We ran B2GP-PLYP-D3(BJ)//ωB97X-D3(BJ) on the process VF4(g) + e⁻ → VF3(g) + F⁺(g) + 2e⁻ (remark: not checked against measurements; a structure keeps a stray imaginary mode) and found that its thermochemical threshold energy at 0 K is 22.01 eV.

When the second transition state in the aqueous cleavage of the Si-O bond of SiF3-OSi(OH)3 (a cluster model of SiO2) by HF2⁻ with NH4⁺ (3 further explicit waters, etchant at 1 mol/L, its parts already together, associative path; at this point: Si-F forms and H transfer) is calculated with ωB97M-V/SMD//B3LYP-D4, the Si-O Wiberg bond order (bond to the leaving group) is 0.61, the intrinsic atomic orbital charge on the central Si is 2.02 e, the intrinsic atomic orbital charge on the leaving O is -1.02 e and the Si-F Wiberg bond order (forming bond) is 0.10.

When the gas-phase reaction WOCl4 → WOCl3 + Cl is calculated with ωB97M(2)//PBE0-D3(BJ), the reaction enthalpy at 298 K is 284.7 kJ/mol.

When an O atom (bonded to 1 Ti at 2.02 Å and 2 Hf at 2.02 to 2.09 Å; 2.7 Å from the defect's centre; 2.0 Å into the monoclinic HfO2(010) from the electrode's outer plane) at C on O's site (2.2 Å into the monoclinic HfO2(010) from the electrode's outer plane) in a stack of MIM structure with a monoclinic HfO2(010) dielectric and TiN(001) electrodes is calculated with PBEsol ΔSCF on r²SCAN geometries (remark: atoms' shifts narrowly missed their lab check; one small model of the interface; the stack has a lower, rebuilt form; includes a wider rearrangement of the stack; the oxide's binding energies are probably too high), the core-level O 1s binding energy (from the Fermi level, calibrated to one measured line) is 530.44 eV.

We ran rev-vdW-DF2 on Mo(CH3)Cp2Cl adsorbed on Mo(110) (remark: some starts fell apart, so it may be short-lived) and found that its Mo-Cl bond length within the adsorbate is 2.68 Å.

We ran PBEsol ΔSCF on r²SCAN+rVV10 geometries on a Ti atom (bonded to 4 F, and to 3 O of the surface) of intact adsorbed TiF4 on a-Al2O3 (7.2 OH/nm²) (surface coverage 0.90 nm⁻²) (remark: not checked against measurements; one small patch, and a learned potential made the glass; the surface is metastable, as it has a lower form; partly dissociated, with a bond stretched by over 18%; a bond of the surface opens; less sure, as electrons probably drifted into a level that the hole pulls down; less sure for a transition metal in a compound) and found that its core-level Ti 2p3/2 binding-energy shift (relative to Ti bonded to 4 F in gaseous TiF4) is -3.34 eV.

We ran RPBE//rev-vdW-DF2 on c-C5(ads) → CCCCC(ads) on Ir(211) (ring-C5: a ring of bare carbon atoms) and found that its activation barrier from the adsorbed reactant is 0.67 eV.

We ran r²SCAN+rVV10 on r²SCAN geometries on one impact of a neutral 15 eV Ar atom on HfO2(-111) (monoclinic, clean surface) (incident along the normal, aimed at a point 0.1 Å from the highest Hf atom, on a line that passes 1.69 Å from O at the top and 0.10 Å from Hf 0.9 Å below the top, slab at 0 K, at the moment of the greatest force on the projectile) (remark: not checked against measurements; one trajectory, not a mean) and found that its potential energy (relative to the slab at rest and the projectile far away) is 12.35 eV.

When the aqueous equilibrium [Sn(HO2)(OH)3(H2O)2] + H2O2 ⇌ [Sn(HO2)2(OH)2(H2O)2] + H2O (ligand, in any protonation state: peroxide) is calculated with DLPNO-CCSD(T)/CBS//B3LYP-D4 plus ωB97M-V/SMD solvation with no outer waters (remark: not checked against measurements, and ωB97M-V/SMD's mean absolute error on binding constants is 8.1 log units), the log10 of the equilibrium constant at 25 °C is -1.9.

When gaseous Al(O2CH)3 (name: tris(formato)aluminium) is calculated with ωB97M-V without VV10//ωB97X-D3(BJ) (remark: not checked against measurements), the mean static electronic polarizability is 10.0 Å³.

When the 8-formula-unit perovskite BaTiO3 cell containing 1 Sc and 1 Ta in place of Ti atoms (lowest-energy configuration found, zero stress, space group Cm, pseudocubic axes with a ≤ b ≤ c) is calculated with r²SCAN+rVV10 (remark: not checked against measurements; includes local shifts around the defects), the mean polar displacement of Ti along a is 0.072 Å, the mean polar displacement of Ti along b is 0.072 Å and the mean polar displacement of Ti along c is 0.147 Å.

We ran ωB97M-V/SMD//B3LYP-D4 with 12 explicit outer waters on the aqueous equilibrium [Au(H2O)4]³⁺ + C2H8N2 ⇌ [Au(C2H8N2)(H2O)2]³⁺ + 2 H2O (ligand, in any protonation state: ethylenediamine) (remark: this method missed its lab check; the method's mean absolute error on like measurements is 1.8 log units; a structure keeps a stray imaginary mode) and found that its log10 of the binding constant at 25 °C is 31.8 and its standard Gibbs energy of reaction at 25 °C is -181.5 kJ/mol.

We ran r²SCAN+rVV10 on Zr-doped monoclinic HfO2 (P21/c) with 75% of cation sites substituted (stress-free, Zr24Hf8O64 SQS supercell, one configuration) and found that its mean Bader charge of Zr is 2.68 e, its mean Bader charge of Hf is 2.72 e and its mean Bader charge of O is -1.35 e.

We ran CCSD(T)//ωB97X-D3(BJ) on the gas-phase ion-pair formation e⁻ + InMeEt → InEt⁺ + CH3⁻ + e⁻ (remark: not checked against measurements) and found that its thermochemical threshold energy at 0 K is 8.03 eV.

When a surface O atom (bonded to H and Si, and to Hf of the adsorbate; 0.2 Å below the adsorbate-free surface's top heavy atom) beside the adsorbed product of the step In-O-H* + HfCl4 → In-O-HfCl3* + HCl (earlier: InMe3 binds at O-H and loses Me as CH4, then H2O replaces the grafted group's Me with OH, releasing CH4 (twice)) on α-cristobalite SiO2(101) with 4.9 Q³ silanols/nm² (surface coverage 0.61 nm⁻²) is calculated with r²SCAN ΔSCF on r²SCAN+rVV10 geometries (remark: its lab check passed, but had no case like this; the product may have lower forms), the core-level O 1s binding energy (from the vacuum level of the adsorbate-free surface, calibrated to one measured line) is 539.60 eV, the core-level O 1s binding-energy shift (relative to the substrate's own line) is 1.62 eV, the initial-state part of the O 1s shift (relative to the substrate's own line) is 1.67 eV and the final-state (screening) part of the O 1s shift (relative to the substrate's own line) is -0.05 eV.

When HfCp(NMe2)3 adsorbed on bare bixbyite In2O3(111) (0.56 intact molecules per nm²) is calculated with RPBE-D3//r²SCAN+rVV10 (remark: not checked against measurements), the adsorption energy (negative if bound) is -1.81 eV.

We ran DFT (LDA) on monoclinic (P21/c) ZrO2 with La on 3.12% of the cation sites and Nb on 3.12% of the cation sites (stress-free, one quasi-random Zr30LaNbO64 cell) and found that its mean static permittivity (at fixed strain) is 20.3, its lowest principal static permittivity (at fixed strain) is 16.4, its middle principal static permittivity (at fixed strain) is 21.2 and its highest principal static permittivity (at fixed strain) is 23.2.

When monoclinic (P21/c) Hf0.5Zr0.5O2 with Y on 12.5% of the cation sites and W on 6.25% of the cation sites (stress-free, one quasi-random Hf13Zr13Y4W2O64 cell) is calculated with r²SCAN+rVV10, the mean Born effective charge of Y is 3.99 e, the mean Born effective charge of Hf is 5.23 e, the mean Born effective charge of Zr is 5.26 e, the mean Born effective charge of W is 6.72 e and the mean Born effective charge of O is -2.59 e.

We ran CCSD(T)//ωB97X-D3(BJ) on the gas-phase dissociative electron attachment e⁻ + SiH3(OEt) → SiH3 + OEt⁻ (remark: not checked against measurements) and found that its thermochemical threshold energy at 0 K is 3.08 eV.

When rhodium silicide [Pnma, orthorhombic] (0.2 atomic percent excess silicon) is calculated with RPBE + transition-state theory with r²SCAN vibrations (remark: the same calculation in r2SCAN missed its lab check on diffusion in compounds; a lower path may exist), the Arrhenius activation energy at 300 °C of the net-transport (not tracer) diffusivity of Rh (along c) is 2.72 eV, the log10 of the net-transport (not tracer) diffusivity of Rh in cm²/s at 100 °C (along c) is -41.7, the log10 of the net-transport (not tracer) diffusivity of Rh in cm²/s at 300 °C (along c) is -28.9 and the log10 of the net-transport (not tracer) diffusivity of Rh in cm²/s at 400 °C (along c) is -25.4.

We ran DFT (r2SCAN) on CaPtAl [Pnma] (r2SCAN structure, axes b < a < c) and found that its product ρλ of resistivity and mean free path (constant mean free path, along a) is 17.8 ×10⁻¹⁶ Ω m², its product ρλ of resistivity and mean free path (constant mean free path, along b) is 10.1 ×10⁻¹⁶ Ω m², its product ρλ of resistivity and mean free path (constant mean free path, along c) is 34.5 ×10⁻¹⁶ Ω m² and its product ρλ of resistivity and mean free path (constant mean free path, from the conductivity's mean over directions) is 16.3 ×10⁻¹⁶ Ω m².

When an O atom (neighbours In at 2.05 Å (which has 4 O), In at 2.07 Å (5 O), In at 2.11 Å (5 O); 2.75 Å from the defect) at an O vacancy (charge 0; the missing O was bonded to 3 In; nearest metals In at 1.9 Å, In at 2.5 Å, In at 2.5 Å, In at 3.1 Å and In at 3.3 Å) in amorphous In-Zn mixed oxide with a molar In-to-Zn ratio of 5:1 is calculated with DFT (r2SCAN) (remark: not checked against measurements; a learned potential made the glass; it may ionize in a larger cell; with the core hole its sign may differ), the initial-state O 1s binding-energy shift (relative to its element's mean in the defect-free film) is -0.34 eV and the initial-state O 1s binding-energy shift (relative to the same atom without the defect) is -0.42 eV.

We ran DFT (LDA) on perovskite SrTiO3 with 4 Ti replaced by Sn in a supercell of 8 formula units (space group P1, single quasi-random configuration, relaxed stress-free cell, referred to pseudocubic axes a ≤ b ≤ c) (remark: the same calculation in PBEsol on the r2SCAN+rVV10 structure missed its lab check) and found that its optical permittivity along a is 5.02, its optical permittivity along b is 5.00 and its optical permittivity along c is 5.01.

We ran hybrid DFT (HSE06) on P substituting for Te in free-standing monolayer 2H-MoTe2 (remark: such values missed their lab check) and found that its transition level above valence band (0/-1) is 0.67 eV, its transition level below conduction band (0/-1) is 0.90 eV and its transition level relative to the vacuum level (0/-1) is -4.54 eV.